Compound & Symmetry & Case & Method & Remark & Result & measured \\
\hline
TaHf2S2Se4 & P3m1 & - & rVV10 & - & single-crystal elastic constant C33 46.45 GPa; single-crystal elastic constant C44 12.17 GPa; νH 0.236 & - \\
InGaZnO4 & R3m & under uniaxial strain of -1.5% in the [1-100] direction & PBEsol & doubtful & static dielectric constant κ 11 & - \\
NbIr3 & Pm-3m & under uniaxial strain of +1% in the [110] direction & PBEsol & - & mean density of states in a window of roughly ±0.2 eV centred on EF 0.398 states/eV per atom; mean magnitude of the group velocity on the Fermi surface 6.072 10⁵ m/s; strain energy 2.535 meV/atom; uniaxial stress (+ tensile, − compressive) 5.491 GPa & - \\
Cd2Zn2S3Se & Cmm2 & - & r2SCAN & - & average volume per atom 23 A^3/atom & - \\
Ti2PtS4Se2 & P3m1 & - & HSE06+D3(BJ) & - & single-crystal elastic constant C44 24.14 GPa; νH 0.220 & - \\
TlScF6 & R-3 & under uniaxial strain of +2.4% in the [0001] direction & r2SCAN & - & lattice constant a 5.273 angstrom; unit cell dimension c 15.07 angstrom; density 4.987 g cm⁻³; mean nearest-neighbour (NN) spacing 2.039 angstrom; minimum first-shell coordination distance d_min of F 2.021 angstrom; maximum distance from F to its first-shell neighbors 2.167 angstrom & - \\
HfTa3CN3 & Amm2 & - & SevenNet-l3i5 (machine-learned potential) & - & heat of formation -1.1 eV per atom & - \\
Ca2Cu3Sn & R-3m & using the Ca2Pt3Sn cell parameters & r2SCAN & - & ρ0λ along c 11.76 10⁻¹⁶ Ω m² & - \\
CdBe3S3Se & Pmm2 & - & r2SCAN & - & CBM effective mass 0.40 mₑ & - \\
MnHfF6 & R-3 & - & HISS & - & net magnetization 0.6 μB per atom & - \\
In4AlGaP2As4 & Cm & biaxially strained by +1.5% in the (001) plane & r2SCAN & - & average volume per atom 26 A^3/atom & - \\
Ti2RuMoN2 & Imm2 & - & PET-OMAD-S (machine-learned potential) & without LO-TO splitting & maximum zone-center phonon frequency (no LO-TO splitting) 612 1/cm & - \\
HfZrN2O & I4mm & - & mBJ & doubtful & harmonic average of the effective mass of holes over crystal directions 0.819 mₑ & - \\
HfTiO4 & P2/c & - & HSE06 & - & calculated minimum direct band gap 4.504 eV & - \\
Ca4Pt2FeNiN2 & I4/mmm & - & r2SCAN & - & average volume per atom 18 A^3/atom & - \\
TaF4 & I4/mmm & biaxially strained by -2% in the (001) plane & rVV10 & - & average volume per atom 13 A^3/atom & - \\
Au2B & Pnnm & - & HSE06 & - & mean density of states in a window of roughly ±0.2 eV centred on EF 0.244 states/eV per atom & - \\
BaScSb & P4/nmm & - & WC & - & calculated Eg 0.0 eV & - \\
Cu2CoCrO4 & C2/m & -1.2% biaxial strain in the (001) plane & r2SCAN & - & average volume per atom 10 A^3/atom & - \\
Au4CuSn3 & Pmm2 & - & PET-MAD-S 1.6 (machine-learned potential) & - & lowest optical phonon frequency at Γ (imaginary shown as negative) 31.24 1/cm & - \\
MgZnPb2Br8 & C2/m & under uniaxial strain of -1.5% in the [010] direction & rVV10 & - & average volume per atom 31 A^3/atom & - \\
alpha-Zr & P63/mmc & - & r2SCAN & - & resistivity ρ at 300 K 42 micro-ohm cm & resistivity 40.5 μΩ cm (hexagonal, 273 K, large crystals, mean value) \\
Ba2CaSbBr2Cl & P4/mmm & on the lattice of Sr2CaSbBr2Cl & PBEsol & without LO-TO splitting & maximum zone-center phonon frequency (no LO-TO splitting) 188 1/cm & - \\
Mg2CdHgZnS5 & Cm & - & PBEsol & - & polycrystalline shear wave velocity 2.139 km/s; elastic Debye temperature θD 252.9 K & - \\